Computed values

HfO2 (space group Pca21), Si on Hf's site next to Y on Hf's site by PBE0 (remark: the host may rearrange around Si_Hf–Y_Hf(+1)) => E_bind (Si(Hf)^{+1} + Y(Hf)^{0} ⇌ (Si(Hf)-Y(Hf))^{+1}, energy cost of separating the pair) 0.50 eV
alpha-Al2O3 (space group R-3c), Ge on Al's site next to Ti on Al's site by PBE0 (remark: some electrons of Ge_Al–Ti_Al(-3) may be the host's own) => E_bind (Ge(Al)^{-2} + Ti(Al)^{-1} ⇌ (Ge(Al)-Ti(Al))^{-3}, energy cost of separating the pair) -0.33 eV